Calculated properties

Q: What does r²SCAN+rVV10 give for the band of the torsion of OH bonded to Si (one mode per cell) at the reacting site after the step O-H* + Mo(NtBu)2(NMe2)2 → O-Mo(NtBu)2(NMe2)* + HNMe2 on α-cristobalite SiO2(101) with a single-silanol density of 4.9 nm⁻² (1.6 nm² supercell) (remark: not checked against measurements; the product may have lower forms)?
A: The per-cell infrared absorption intensity for light polarized normal to the surface is 1.0 km/mol.

Task: estimate the r²SCAN+rVV10 result for the band of the Si-N stretch of NH2 bonded to Hf and Si (4 modes per cell) at the reacting site after the step N-H* + HfCl4 → N-HfCl3* + HCl on β-Si3N4(0001) with NH2 and NH coverages of 6.0 and 6.0 nm⁻² (1.5 nm² supercell) (remark: not checked against measurements; the product may have lower forms).
Answer: per-cell infrared absorption intensity for light polarized normal to the surface 180 km/mol

Q: What does rev-vdW-DF2 give for the band of the antisymmetric C-H stretch of CH3 bonded to N (the higher in wavenumber of 2 such; 2 modes per cell) at the reacting site after the step SiMe3(NMe2) → SiMe3* + NMe2* on p(2×2) buckled-dimer reconstruction of clean Si(100) (1.2 nm² supercell) (remark: not checked against measurements; the product may have lower forms)?
A: The per-cell infrared absorption intensity for light polarized normal to the surface is 9.8 km/mol.

Task: estimate the DFT (PBEsol) result for the band of the bend of OH bonded to Al and Hf (the higher in wavenumber of 2 such; one mode per cell) at the reacting site after the step O-H* + HfCl4 → O-HfCl3* + HCl on saturated AlN(10-10) with one Al–OH bond per topmost Al and one N–H bond per topmost N (0.9 nm² supercell) (remark: not checked against measurements; the product may have lower forms; rough, from few k-points).
Answer: integrated IR absorption intensity per cell, summed over both in-plane polarisations 330 km/mol

Task: estimate the r²SCAN+rVV10 result for the band of the wag of CH2 bonded to C and two Ru (mixed with the rock of CH3 bonded to C; one mode per cell) at the reacting site after the step ZnEt2 → ZnEt* + Et* on Ru(0001), with a quarter layer of O in hcp hollows (2×2) (1.0 nm² cell) (remark: not checked against measurements; the product may have lower forms).
Answer: per-cell infrared absorption intensity for light polarized normal to the surface 0.4 km/mol

Task: estimate the DFT (PBEsol) result for the band of the O-H stretch of hydrogen-bonded OH bonded to two Al (2 modes per cell) at the reacting site before the step O-H* + (O)2MoF4* → (O)3MoF3* + HF (earlier: MoF6 binds at O-H and loses F as HF, then the grafted group loses F as HF to another O-H) on OH-terminated α-Al2O3(0001) with 15.3 bridging OH nm⁻² (1.4 nm² supercell) (remark: not checked against measurements).
Answer: per-cell infrared absorption intensity for light polarized normal to the surface 64 km/mol

Task: estimate the r²SCAN+rVV10 result for the band of the bend of OH bonded to Ga and Mo (one mode per cell) at the reacting site before the step O-H* + O-MoO2Cl* → (O)2MoO2* + HCl (earlier: MoO2Cl2 binds at O-H and loses Cl as HCl) on amorphous InGaZnO4 with 6.9 OH per nm² (1.2 nm² cell) (remark: not checked against measurements; one small patch, and a learned potential made the glass).
Answer: per-cell infrared absorption intensity for light polarized normal to the surface 2.5 km/mol

Q: What does rev-vdW-DF2 give for the band of the O-H stretch of OH bonded to two Hf and Mo (one mode per cell) at the reacting site after the step O-H* + MoO2Cl2 → O-MoO2Cl* + HCl on hydroxylated (001) face of monoclinic-phase HfO2 with bridge-bonded OH at an areal density of 7.6 nm⁻² (1.1 nm² supercell) (remark: not checked against measurements; the product may have lower forms)?
A: The per-cell infrared absorption intensity for light polarized normal to the surface is 5.2 km/mol.

Task: estimate the rev-vdW-DF2 result for the band of the C-C stretch of CH bonded to two C and Pt (mixed with the bend of CH bonded to two C and Pt; the higher in wavenumber of 2 such; one mode per cell) at the reacting site after the step Pt(MeCp)Me3 → C9H15Pt* + H* (Pt(MeCp)Me3 dissociates at a C-H bond of the ring's methyl) on Ir(111), with a quarter layer of O in fcc hollows (2×2) (1.0 nm² cell) (remark: not checked against measurements; the product may have lower forms).
Answer: per-cell infrared absorption intensity for light polarized normal to the surface 2.0 km/mol